Computed values

r2SCAN with HSE06 band edges run on AgCuHgSiSe4 in I-4, Hg antisite on the Ag site (Hg_Ag), growth conditions most conducive to defect formation (remark: further charges may be stable) finished: formation energy E_f of the defect with charge +1 for a Fermi level at the top of the valence band = -0.49 eV, formation energy E_f of the defect with charge 0 for a Fermi level at the top of the valence band = 0.35 eV
r2SCAN with HSE06 band edges run on RhSb2 in P21/c, Rh vacancy, in the growth that favours it most (remark: further charges may be stable) finished: formation energy E_f of the defect with charge 0 for a Fermi level at the top of the valence band = 2.53 eV, formation energy E_f of the defect with charge -1 for a Fermi level at the top of the valence band = 2.53 eV, formation energy E_f of the defect with charge -2 for a Fermi level at the top of the valence band = 2.78 eV
r2SCAN with HSE06 band edges run on Zr2N2Se in P63/mmc, N antisite on the Se site (N_Se), growth conditions most conducive to defect formation finished: formation energy E_f of the defect with charge 0 for a Fermi level at the top of the valence band = 2.93 eV, formation energy E_f of the defect with charge -1 for a Fermi level at the top of the valence band = 2.94 eV
r2SCAN with HSE06 band edges run on kesterite Cu2MgSnSe4, Mg antisite on the Cu site (Mg_Cu), 2c site at fractional coordinates (0, 0.5, 0.25), growth optimized for forming this defect finished: formation energy E_f of the defect with charge +1 for a Fermi level at the top of the valence band = -0.25 eV, formation energy E_f of the defect with charge 0 for a Fermi level at the top of the valence band = 0.71 eV
r2SCAN with HSE06 band edges run on CuInW2O8 in C2/c, Sn on In's site, in the growth that favours it most (remark: further charges may be stable) finished: formation energy E_f of the defect with charge +1 for a Fermi level at the top of the valence band = 0.28 eV, formation energy E_f of the defect with charge -1 for a Fermi level at the top of the valence band = 2.63 eV
r2SCAN with HSE06 band edges run on Ga2S3 in Imm2, O on S's site, site 2a at 0 0 0.24, in the growth that favours it most finished: formation energy E_f of the defect with charge +1 for a Fermi level at the top of the valence band = 0.30 eV, formation energy E_f of the defect with charge 0 for a Fermi level at the top of the valence band = 0.49 eV, formation energy E_f of the defect with charge -1 for a Fermi level at the top of the valence band = 3.44 eV, formation energy E_f of the defect with charge -2 for a Fermi level at the top of the valence band = 5.60 eV
r2SCAN+rVV10 with HSE06 band edges run on hexagonal BN, C dopant on a N site (C_N), growth conditions most conducive to defect formation (remark: further charges may be stable) finished: formation energy E_f of the defect with charge 0 for a Fermi level at the top of the valence band = 1.78 eV, formation energy E_f of the defect with charge -1 for a Fermi level at the top of the valence band = 4.32 eV
r2SCAN with HSE06 band edges run on SrBiO2Br in Cmcm, F dopant on an O site (F_O), growth conditions most conducive to defect formation (remark: further charges may be stable) finished: formation energy E_f of the defect with charge +1 for a Fermi level at the top of the valence band = -1.62 eV, formation energy E_f of the defect with charge 0 for a Fermi level at the top of the valence band = 1.40 eV, formation energy E_f of the defect with charge -1 for a Fermi level at the top of the valence band = 5.13 eV
r2SCAN+rVV10 with HSE06 band edges run on ZrSe3 in P21/m, Br on Se's site, site 2e at 0.74 0.25 0.45, in the growth that favours it most (remark: further charges may be stable) finished: formation energy E_f of the defect with charge +1 for a Fermi level at the top of the valence band = 0.09 eV, formation energy E_f of the defect with charge 0 for a Fermi level at the top of the valence band = 1.09 eV
r2SCAN+rVV10 with HSE06 band edges run on CsHoCdTe3 in Cmcm, vacant Ho site (Va_Ho), growth conditions most conducive to defect formation (remark: further charges may be stable) finished: formation energy E_f of the defect with charge +1 for a Fermi level at the top of the valence band = 1.38 eV, formation energy E_f of the defect with charge -1 for a Fermi level at the top of the valence band = 2.39 eV, formation energy E_f of the defect with charge -2 for a Fermi level at the top of the valence band = 3.07 eV, formation energy E_f of the defect with charge -3 for a Fermi level at the top of the valence band = 4.20 eV
r2SCAN with HSE06 band edges run on Y2(CN2)3 in C2/m, vacant Y site (Va_Y), μi fixed by the host's decomposition phases (remark: further charges may be stable) finished: formation energy E_f of the defect with charge +1 for a Fermi level at the top of the valence band = 9.24 eV, formation energy E_f of the defect with charge -1 for a Fermi level at the top of the valence band = 9.04 eV, formation energy E_f of the defect with charge -2 for a Fermi level at the top of the valence band = 9.45 eV, formation energy E_f of the defect with charge -3 for a Fermi level at the top of the valence band = 11.29 eV
r2SCAN with HSE06 band edges run on BaAuSF in Cmme, F on S's site, in the growth that favours it most finished: formation energy E_f of the defect with charge +1 for a Fermi level at the top of the valence band = 1.99 eV, formation energy E_f of the defect with charge 0 for a Fermi level at the top of the valence band = 2.36 eV, formation energy E_f of the defect with charge -1 for a Fermi level at the top of the valence band = 2.85 eV, formation energy E_f of the defect with charge -2 for a Fermi level at the top of the valence band = 5.06 eV, formation energy E_f of the defect with charge -3 for a Fermi level at the top of the valence band = 6.85 eV